1. CoCaCr4O8 (space group #216): rigid-ion Morse (force field) (remark: not the ground state) Voigt–Reuss–Hill shear modulus 45.65 GPa, Young's modulus E in the Hill approximation 125.8 GPa, elastic tensor component C11 209.6 GPa, elastic tensor component C12 151.7 GPa, elastic tensor component C44 61.96 GPa, Hill-averaged Poisson ratio 0.377
2. VNiSi (space group #216), fixed TaNiSi cell: MACE-MPA-0 (machine-learned potential) Voigt–Reuss–Hill shear modulus 53.18 GPa, Young's modulus E in the Hill approximation 135.0 GPa, elastic tensor component C11 150.8 GPa, elastic tensor component C12 71.18 GPa, elastic tensor component C44 64.58 GPa, Hill-averaged Poisson ratio 0.270
3. Ca3ZnO4 (space group #221): MACE-MPA-0 (machine-learned potential) Voigt–Reuss–Hill shear modulus 69.80 GPa, Young's modulus E in the Hill approximation 173.1 GPa, total energy with respect to the Imm2 structure -28.10 meV atom⁻¹, Hill-averaged Poisson ratio 0.240, longitudinal wave speed c_L in a polycrystal 7.207 km/s, polycrystalline transverse sound velocity 4.214 km/s
4. HfGe2NbO8 (space group #21): MACE-MPA-0 (machine-learned potential) Voigt–Reuss–Hill shear modulus 44.47 GPa, Young's modulus E in the Hill approximation 120.2 GPa, Hill-averaged Poisson ratio 0.351, longitudinal wave speed c_L in a polycrystal 5.731 km/s, polycrystalline transverse sound velocity 2.745 km/s, Debye temperature (elastic) 393.1 K